Computed values

With GGA-PBEsol, we obtain for a thin (001)-oriented layer of titanium disilicide (TiSi₂) (roughly 9 Å in thickness, outermost Ti sites occupied by Ta) a density of electronic states g(E) within roughly 0.2 eV on either side of the Fermi level of 0.666 states/eV per atom. With GGA-PBE, we obtain for B11 TiCu(100) (thickness t = 9.4 Å) a density of electronic states g(E) within roughly 0.2 eV on either side of the Fermi level of 0.868 states/eV per atom. With BLYP, we obtain for Nb₂SC(010) in #44 (thickness t = 7.9 Å) a density of electronic states g(E) within roughly 0.2 eV on either side of the Fermi level of 0.693 states/eV per atom. With GGA-PBE, we obtain for the (110) surface of PdNiSi2 in P4mm (6.8 Å film) a density of electronic states g(E) within roughly 0.2 eV on either side of the Fermi level of 0.329 states/eV per atom. With GGA-PBEsol, we obtain for indium metal (In) in #166 a density of electronic states g(E) within roughly 0.2 eV on either side of the Fermi level of 0.504 states/eV per atom and an average Fermi velocity of 11.71 10⁵ m/s. Calculations on a thin (001)-oriented layer of tantalum(IV) carbide (TaC) (≈11-Å-thick layer) with GGA-PBE yield a density of electronic states g(E) within roughly 0.2 eV on either side of the Fermi level of 0.348 states/eV per atom. Calculations on B20 manganese silicide(001) (thickness t = 4.5 Å) with PW91 yield a density of electronic states g(E) within roughly 0.2 eV on either side of the Fermi level of 0.635 states/eV per atom, a spin polarisation near the Fermi level of -20.43 % and a maximum atom-resolved spin moment of 2.784 μ_B. Calculations on intermetallic NbW(100) in #65 (thickness t = 6.4 Å) with GGA-PBEsol yield a density of electronic states g(E) within roughly 0.2 eV on either side of the Fermi level of 1.819 states/eV per atom.